First-principles data

formula	symmetry	case	functional	remark	result
wurtzite aluminum nitride	-	S–Be complex (S_N–Be_Al), charge +1, spin 1/2, about Cs symmetry, nucleus: Al with 4 N at 1.89 to 1.90 Å, 1.9 Å from the atom with the most spin	DD-PBE0 on HSE06 geometries	-	²⁷Al nuclear quadrupole coupling constant (NQCC) 3.35 MHz; ∫(ρ↑ − ρ↓) dV over the atom's Voronoi cell -0.004 electrons
TiAlN2	I41/amd	Rh migration by the interstitial mechanism, an ordered alloy	RPBE on r2SCAN geometries	not checked against measurements	activation energy for migration in the [100] direction 1.70 eV; migration barrier in all three dimensions 1.93 eV; transition-state solution energy of Rh, highest saddle, vs. elemental bulk Rh 9.35 eV
an O vacancy near the interface of SiO2 on the polar faces of 4H-SiC (model 4)	-	3.3 Å into the amorphous SiO2 from interface 1, the Si face, (0001), of 4H-SiC against SiO2, total charge 0, reaction: Si-Si + a free H atom → Si• + H-Si, or a bridge of H	HISS	one path at one site in one model; may include a change elsewhere in the stack; not checked against measurements	energy of the TS with respect to the neutral site alone and an isolated hydrogen atom 0.05 eV; final-state energy vs. neutral site plus a gas-phase H atom -2.47 eV
diamond cubic silicon	-	Te–Se complex (Te_Si–Se_Si), charge +1, spin 1/2, about C3v symmetry, nucleus: Si with 4 Si at 2.34 to 2.36 Å, 5.79 Å from the atom with the most spin, mean of 3 alike	PBEsol on HSE06 geometries	probably depends on the cell's size; sensitive to the k-mesh; the isotropic part lacks core polarization	isotropic HFCC of ²⁹Si -15.4 MHz; axial spin-dipolar term b of the ²⁹Si A-tensor (A∥ = a_iso + 2b) -0.48 MHz
cubic Ni (nickel)	Fm-3m	vacancy-trapped phosphorus, ferromagnetic, P next to 12 Ni	RPBE	-	shortest phosphorus-nickel distance 2.49 angstrom; distance from P to the nearest ideal Ni lattice site (vacant) 0.00 angstrom
cubic ZnS (F-43m) with Al on 6.25% of the Zn sites (1.6×10²¹ cm⁻³)	-	periodic array of neutral dopants, at the undoped r2SCAN lattice, no spin-orbit coupling	DFT (r2SCAN)	the same calculation in HSE06 missed its lab check; the sampled k-points may miss some valleys	upward shift of the absorption onset energy (pristine host, same electron density, uniform neutralising background) 1.297 eV; optical effective mass of the undoped host with the same number of electrons added in a jellium background 0.504 m₀; intraband plasma frequency of the pure host at equal electron doping with a homogeneous neutralizing background 2.09 eV
hexagonal TaSi₂ (tantalum disilicide)	P6₂22	Ta-site Re (Re_Ta)	DFT (r2SCAN)	not checked against measurements	defect formation energy of dissolved Re, chemical potentials fixed by bulk Re and bulk Ta 0.82 eV
hydroxylated (1-102) surface of α-Al₂O₃, with 4.1 terminal and 4.1 bridging OH per square nanometre	-	ordered monolayer of the silanetriol C12H28O3Si (O-H* + R-Si(OH)3 → O-Si(OH)2R* + H2O, R = dodecyl), 4.11 molecules per nm², 1 per cell	rev-vdW-DF2	this kind of calculation missed its lab check; the silanes aren't cross-linked; protons moved, so the layer isn't quite the equation's product	SAM thickness (uncoated surface's top atom to molecules' top atom, H atoms excluded) 13.0 angstrom
amorphous oxide with a metal composition of In:Ga:Zn = 3:2:1	-	O vacancy holding one H (charge 0; as H on metal; the missing O was bonded to 4 In; nearest metals In at 2.1 Å, In at 2.1 Å, In at 2.1 Å, In at 2.6 Å and In at 2.9 Å)	HSE06 on r2SCAN geometries	not checked against measurements; a learned potential made the glass; it may ionize in a larger cell; this form is never the stable one in HSE06	RMS field spread σ_B of the whole In, Ga and H EPR hyperfine pattern about its center of gravity 361.2 mT; overall ESR hyperfine broadening from In, Ga and H nuclei (standard deviation σ, single dominant nucleus excluded) 205.0 mT; spin PR (fraction of the ~170-atom supercell) 0.042
amorphous In-Ga oxide (In:Ga = 2:1)	-	O atom (bonded to 1 In and 2 Ga; 2.31 Å from the defect) at an O vacancy (charge +2; the missing O was bonded to 3 In and 1 Ga; nearest metals In at 2.4 Å, Ga at 2.5 Å, In at 2.5 Å, In at 2.6 Å and Ga at 3.3 Å)	LAK on r2SCAN geometries	such values missed their lab check; a learned potential made the glass; includes a lasting rearrangement of the glass; the sign means little, as η is near 1	NQCC C_Q for ¹⁷O -3.63 MHz
reaction Sc(acac)3* → Sc(CH3C(O)CHC(CH2)O)(acac)2* + H* on Al/Sc-terminated Al3Sc(111) precovered with 3.4 C2H5 per nm²	-	2.03 nm² cell, acac: acetylacetonate	RPBE//rev-vdW-DF2	the layer rearranges into a higher form than its reference, and a lower one may exist; the reactant is unbound in this method, so this means little	barrier height from the adsorbed reactant to the transition state 0.69 eV
reaction MoF₂Cl₄(g) → MoFCl₄(g) + F(g)	-	-	CCSD(T)//ωB97X-D3(BJ)	not checked against measurements; some of this molecule's thresholds have a large triples correction	BDE(0 K) 2.91 eV